According to r2SCAN on HSE06 geometries, Sn on Ga's site next to a vacancy of Ga in wurtzite GaN (space group P63mc) (charge 0, spin 1, about Cs symmetry, nucleus: Ga with 4 N at 1.93 to 1.95 Å, 1.93 Å from the atom with the most spin, mean of 2 alike) (remark: the isotropic part lacks core polarization; in a test radical the isotropic part was over 25% off the all-electron value) has an A$_{iso}$(⁶⁹Ga) of -53.9 MHz and a dipolar hyperfine coupling T(⁶⁹Ga) (A∥ = A$_{iso}$ + 2T) of 0.55 MHz.
At the HSE06 level, the $\mathrm{Si_{Ga}}$–$\mathrm{Mg_{Ga}}$ complex in β-gallium sesquioxide (space group C2/m) (charge +1, spin 1/2, on the Ga site with 4 O at a mean 1.84 Å and the Ga site with 6 O at a mean 2.00 Å, about C1 symmetry, nucleus: Ga with 6 O at 1.94 to 2.09 Å, 2.09 Å from the atom with the most spin) (remark: the isotropic part lacks core polarization) shows an A$_{iso}$(⁶⁹Ga) of -43.9 MHz and a dipolar hyperfine coupling T(⁶⁹Ga) (A∥ = A$_{iso}$ + 2T) of -0.44 MHz.
At the DD-PBE0 on HSE06 geometries level, P on Ga's site in zinc-blende GaP (space group F-43m) (charge +1, spin 1/2, about C3v symmetry, nucleus: Ga with 4 P at 2.34 to 2.36 Å, 2.34 Å from the atom with the most spin, mean of 3 alike) (remark: the isotropic part lacks core polarization) shows an A$_{iso}$(⁶⁹Ga) of -26.3 MHz and a dipolar hyperfine coupling T(⁶⁹Ga) (A∥ = A$_{iso}$ + 2T) of 1.59 MHz.
According to r2SCAN on HSE06 geometries, the $\mathrm{Rh_{Ga}}$ defect in InGaZnO$_4$ (indium gallium zinc oxide) (space group P2/m) (Ga and Zn ordered in rows, charge -1, spin 1/2, about Cs symmetry, nucleus: Ga with 5 O at 1.92 to 1.98 Å, 3.1 Å from the atom with the most spin) (remark: the isotropic part lacks core polarization; in a test radical the isotropic part was over 25% off the all-electron value) has an A$_{iso}$(⁶⁹Ga) of -14.7 MHz and a dipolar hyperfine coupling T(⁶⁹Ga) (A∥ = A$_{iso}$ + 2T) of 0.47 MHz.
At the DD-PBE0 on HSE06 geometries level, the $\mathrm{Si_{Zr}}$–$\mathrm{Ga_{Zr}}$ complex in monoclinic zirconium(IV) oxide (charge 0, spin 1/2, about C1 symmetry, nucleus: Ga with 6 O at 1.92 to 2.10 Å, part of the defect, 4.93 Å from the atom with the most spin) (remark: a lower, rearranged state exists; the isotropic part lacks core polarization) shows an A$_{iso}$(⁶⁹Ga) of 0.41 MHz and a dipolar hyperfine coupling T(⁶⁹Ga) (A∥ = A$_{iso}$ + 2T) of 0.25 MHz.
At the r2SCAN on HSE06 geometries level, the $\mathrm{H_{i}}$–$\mathrm{Sn_{Ga}}$ complex in ZB gallium monoarsenide (charge +1, spin 1/2, about C3v symmetry, nucleus: Ga with 4 As at 2.44 to 2.48 Å and 1 H at 2.74 Å, 4.1 Å from the atom with the most spin, mean of 3 alike) (remark: this charge is never the stable one; the isotropic part lacks core polarization; in a test radical the isotropic part was over 25% off the all-electron value) shows an A$_{iso}$(⁶⁹Ga) of 65.3 MHz and a dipolar hyperfine coupling T(⁶⁹Ga) (A∥ = A$_{iso}$ + 2T) of 3.34 MHz.
According to DD-PBE0 on HSE06 geometries, the $\mathrm{Ga_{Al}}$–$\mathrm{F_{O}}$ complex in alpha-aluminum(III) oxide (space group R$\bar{3}$c) (charge 0, spin 1/2, about C1 symmetry, nucleus: Ga with 5 O at 1.93 to 2.25 Å, part of the defect and with the most spin) (remark: this charge is never the stable one; the isotropic part lacks core polarization) has an A$_{iso}$(⁶⁹Ga) of 7582 MHz and a dipolar hyperfine coupling T(⁶⁹Ga) (A∥ = A$_{iso}$ + 2T) of 56.8 MHz.
At the DD-PBE0 on HSE06 geometries level, the $\mathrm{S_{Ge}}$–$\mathrm{Ga_{Ge}}$ complex in germanium-I (at the measured lattice, charge 0, spin 1/2, about C3v symmetry, nucleus: Ga with 3 Ge at 2.43 Å and 1 S at 2.52 Å, part of the defect, 4.03 Å from the atom with the most spin) (remark: the cell is far too small for this state; sensitive to the k-mesh; the isotropic part lacks core polarization) shows an A$_{iso}$(⁶⁹Ga) of 27.2 MHz and a dipolar hyperfine coupling T(⁶⁹Ga) (A∥ = A$_{iso}$ + 2T) of 2.10 MHz.